Computed values

Q: What does HSE06 give for GaB3N4 (space group Pm)?
A: The computed energy gap is 3.74 eV.